First-principles data

[r²SCAN] titanium digermanide (space group Cmcm): density = 6.65 g/cm³, energy above competing phases = 39 meV/atom, cohesive energy = 4.55 eV/atom, states at Fermi level = 0.26 per eV per atom; vs experimental value: TiGe2 (TiSi2 type, Fddd): density = 6.69 g/cm³ (X-ray)
[r²SCAN] beta-InSe (space group P63/mmc): mean electron mass = 0.12 m_e; vs experimental value: InSe (phase not stated): electron mass = 0.143 m_e
[r²SCAN] hexagonal ReB2 (space group P63/mmc): density = 12.67 g/cm³, cohesive energy = 7.10 eV/atom, states at Fermi level = 0.20 per eV per atom; vs experimental value: density = 12.669 g/cm³ (X-ray)
[r²SCAN] K2MgF4 (space group I4/mmm): electronic permittivity = 1.96, lowest optical vibration = 117 cm⁻¹, highest vibration at Γ, with the longitudinal shift = 552 cm⁻¹, polar coupling factor 1/ε∞ − 1/ε0 = 0.341
[HSE] K2NaIrF6 (space group Fm-3m): calculated least direct gap = 4.68 eV
[r2SCAN+rVV10] NaAlBr4 (space group I41/a): static permittivity = 8.1
[r2SCAN+rVV10, averaged at 300 K] Cs2NaBiBr6 (space group Fm-3m): mean hole mass = 2.35 mₑ
[r2SCAN+rVV10] LiBi (space group P4/mmm): volume = 23.5 Å³/atom